Computed values

compound, space group, system, theory, lowest optical-branch frequency at the BZ center (negative for an imaginary mode) [cm-1]
Cd4Hg2S4TeSe, "P1, no. 1", "biaxial ε_∥ = +1.5%, (001) plane", MACE-MPA-0 (machine-learned potential), 25.57